Simulation summary

ordered Hf₀.₅Zr₀.₅GeO₄ (C222), with the lattice vectors of HfZrMo₂O₈ by GGA-PBEsol → computed E_g (direct) 2.312 eV
BaAl₂TiO₆ (I4̄2m) by rigid-ion Morse (force field) (remark: doubtful: it relaxed to a cell whose proportions differ from the given one's by over 8%) → volume per atom 11 Å³ per atom
CuAlCr₄S₈ (F4̄3m), biaxial ε_∥ = +1.5%, (001) plane by GGA-PBEsol → net magnetic moment μ 0.9 Bohr magnetons per atom
ordered Ga₀.₇₅Al₀.₂₅N (P4̄3m), +1% strain along the [111] axis, no transverse cell relaxation by PET-OMAD-S (machine-learned potential) → ΔE vs. the undeformed cell 1.261 meV per atom, uniaxial stress σ (positive in tension) 3.657 GPa
IrPt₂Ni₅Si₈ (Pm), biaxial ε_∥ = +2.4%, (001) plane by AM05 → electronic density of states near the Fermi level (within about 0.4 eV) 0.277 states/eV per atom
ordered W₀.₅Mo₀.₅S₁.₅Se₀.₅ (P3m1), biaxial ε_∥ = +1%, (0001) plane by MACE-MPA-0+D3(BJ) (machine-learned potential) → volume per atom 19 Å³ per atom
Ga₂NP (Cm), under uniaxial strain of +1% in the [001] direction by GGA-PBEsol → volume per atom 15 Å³ per atom
ordered W₀.₅Mo₀.₅ (Cmme), P = 12 GPa by GGA-PBEsol → electronic density of states near the Fermi level (within about 0.2 eV) 0.546 states/eV per atom, Fermi velocity averaged over the Fermi surface 7.598 10⁵ m/s
RbGeBr₂I (P4/mmm), P = 4 GPa by PBE+D3(BJ)-ATM → computed VBM–CBM gap 0.0 eV
TaMoS₄ (P6̄m2), biaxial ε_∥ = -0.75%, (0001) plane by DFT-LDA → electronic density of states near the Fermi level (within about 0.2 eV) 0.387 states/eV per atom, ΔE vs. the undeformed cell 1.848 meV per atom, mean in-plane stress (negative in compression) -2.262 GPa
ordered Na₀.₅Li₀.₅NbO₃ (R3) by GGA-PBE → computed VBM–CBM gap 3.2 eV
Ti2Mo2Co5Ni (P4/mmm) by SevenNet-0 (machine-learned potential) → elastic stiffness constant C11 149.7 GPa, elastic stiffness constant C12 204.0 GPa, elastic stiffness constant C13 173.1 GPa, elastic stiffness constant C33 277.6 GPa, elastic stiffness constant C44 65.86 GPa
FeCoTe₂ (Imm2), biaxial ε_∥ = -1.2%, (001) plane by GGA-PBEsol → volume per atom 17 Å³ per atom
CoPtPd2Si4 (Pm), +1.5% uniaxial strain along [001] by r²SCAN → electronic density of states near the Fermi level (within about 0.2 eV) 0.251 states/eV per atom
Pb₂P₂S₇ (C2), under uniaxial strain of -0.5% in the [001] direction by HSE06@PBE → computed E_g (direct) 2.747 eV
B₄N₃P (Pmm2), under uniaxial strain of +3.6% in the [010] direction by GFN1-xTB (tight binding) → volume per atom 7 Å³ per atom